Calculated properties

Compound	System	Functional	Remark	Result
the aqueous cleavage of the Ge-Ge bond of Ge(GeH3)(OH)2-GeH3 (a cluster model of germanium) by H3PO4	3 further explicit waters, etchant at 1 mol/L, associative path	r²SCAN-D4/SMD//B3LYP-D4	this method missed its lab check	G(reactant complex) − G(separated reactants) at 25 °C 0.0 kJ mol⁻¹; ΔG‡(TS1) vs. separated reactants (Ge–O formation + H transfer, 25 °C) 109.9 kJ mol⁻¹; Gibbs energy change from the separated reactants to the first intermediate (adduct) at 25 °C 84.7 kJ mol⁻¹; free energy of the second transition state (Ge–Ge bond breaking) with respect to the isolated reactants at 25 °C 129.5 kJ mol⁻¹; Gibbs free energy of the second intermediate (bond cleaved, new group on the central atom) relative to the separated reactants at 25 °C 111.2 kJ mol⁻¹; relative Gibbs energy of the post-reaction complex (25 °C, separated reactants as zero) -2.7 kJ mol⁻¹
HfO⁺ formation from gas-phase HfOI (e⁻ + HfOI → HfO⁺ + I + 2e⁻)	-	PBE0-D3(BJ)//ωB97X-D3(BJ)	not checked against measurements	Eth (thermochemical, 0 K) 10.72 eV
CHCHCHCH(ads) → CHCHCHC(ads) + H(ads) on the Ru(0001) surface	-	harmonic transition-state theory on RPBE//rev-vdW-DF2	-	log10 of the forward rate coefficient in s⁻¹ at 200 °C 11.4; log10 of the forward rate coefficient in s⁻¹ at 300 °C 11.8; log10 of the forward rate coefficient in s⁻¹ at 400 °C 12.0; 300 °C reverse rate constant per site at unit coverages, log10(k/s⁻¹) 8.1
methylated amorphous SiO₂ with 2.8 × 10¹⁴ Si-CH₃/cm² and 1.4 × 10¹⁴ OH/cm² (SiOCH model)	reaction O-H* + SiH4 → O-SiH3* + H2, lateral cell area: 1.45 nm²	HSE06-D3(BJ)//r²SCAN+rVV10	not checked against measurements; one patch of a glass that a learned potential made; the slab may have a lower form	reaction energy to the adsorbed products, relative to the separated reactants -1.00 eV; reaction energy including product desorption, relative to the separated reactants -0.94 eV; gaseous product desorption energy 0.06 eV
amorphous InGaZnO4 of low density (4.75 g/cm³)	In atom (bonded to 5 O at 2.07 to 2.45 Å), defect-free, quenched sample 6	HSE06 on r²SCAN geometries	such values missed their lab check, which had only other elements; a learned potential made the glass	¹¹⁵In C_Q 355 MHz
gaseous HfF4(NCMe)	name: (acetonitrile)tetrafluorohafnium	binary-encounter-Bethe (BEB) theory on Hartree-Fock orbitals with an ωB97M-V threshold	not checked against measurements; its ionization threshold is unsure; Hartree-Fock's electronic state may differ from DFT's	kiz (Maxwellian, Te = 2 eV) 3.7e-17 m³/s; kiz (Maxwellian, Te = 3 eV) 6e-16 m³/s; kiz (Maxwellian, Te = 5 eV) 6.7e-15 m³/s; kiz (Maxwellian, Te = 10 eV) 5.3e-14 m³/s
C interstitial solute at the Sigma 3 (111) symmetric tilt grain boundary with [11̄0] tilt axis in CsCl-type RuAl	area per solute atom of 0.62 nm²	RPBE	not checked against measurements	segregation energy of the most favorable segregation site, with respect to an interstitial site in bulk RuAl (negative for binding) 0.33 eV
aqueous half-reaction [AuCl(H2O)3]²⁺ + 2 e⁻ ⇌ [AuCl(H2O)] + 2 H2O	-	r²SCAN-D4/SMD//B3LYP-D4 with no outer waters and a literature proton hydration energy	the same calculation in ωB97M-V/SMD missed its lab check; the method's mean absolute error on like measurements is 0.26 V	standard-state reduction potential referenced to SHE 1.80 V